Simulation summary

Within revPBE+SOC, a Pt<sub>Ru</sub> center (site 3 of 5) in ReRu [P3m1, #156] (Pt doping level: 20%) is found to have an electronic density of states near the Fermi level (within about 0.4 eV) of 0.814 states/eV per atom.
A B<sub>C</sub> center in cubic TiC (1 in every 16 substituted) was studied in AM05, where its electronic density of states near the Fermi level (within about 0.4 eV) equals 0.174 states/eV per atom.
Within PBEsol, cubic Laves phase HfV<sub>2</sub> is found to have an electronic density of states near the Fermi level (within about 0.4 eV) of 1.960 states/eV per atom.
Within r²SCAN, HfTiH<sub>4</sub> [R-3m, #166] is found to have an electronic density of states near the Fermi level (within about 0.4 eV) of 0.355 states/eV per atom.
A Ga<sub>Fe</sub> center in FePtPdNi [Pmmm, #47] (Ga doping level: 12.5%) was studied in PBE, where its electronic density of states near the Fermi level (within about 0.4 eV) equals 0.824 states/eV per atom, its near-E<sub>F</sub> spin polarization equals -48.29 %, its total spin magnetic moment of the cell equals 33.24 μ_B and its maximum atom-resolved spin moment equals 3.132 μ_B.
Within r²SCAN, a Zr<sub>Hf</sub> center in cubic Laves phase HfMo<sub>2</sub> (1 in every 8 substituted) is found to have an electronic density of states near the Fermi level (within about 0.4 eV) of 0.518 states/eV per atom.
Within MS2, WP<sub>2</sub> [C2/m, #12] is found to have an electronic density of states near the Fermi level (within about 0.4 eV) of 0.314 states/eV per atom.
A neutral Zr<sub>Al</sub> center in 211 MAX phase Zr<sub>2</sub>AlC (32-atom supercell) was studied in LAK, where its electronic density of states near the Fermi level (within about 0.4 eV) equals 0.409 states/eV per atom.
A neutral H<sub>i</sub> center in Ca<sub>3</sub>ZnCu<sub>2</sub>O<sub>6</sub> [P2/m, #10] (24-atom supercell) was studied in optB86b-vdW (remark: doubtful), where its electronic density of states near the Fermi level (within about 0.4 eV) equals 0.161 states/eV per atom.
Pb<sub>3</sub>C<sub>2</sub>Ge [P3m1, #156] was studied in r²SCAN, where its electronic density of states near the Fermi level (within about 0.4 eV) equals 0.217 states/eV per atom.
A neutral Ge<sub>C</sub> center in SnGeCSi<sub>5</sub> [P1, #1] (32-atom supercell) was studied in optB88-vdW, where its electronic density of states near the Fermi level (within about 0.4 eV) equals 0.114 states/eV per atom.
NiPt<sub>15</sub> [Im-3m, #229] was studied in r²SCAN, where its electronic density of states near the Fermi level (within about 0.4 eV) equals 1.571 states/eV per atom.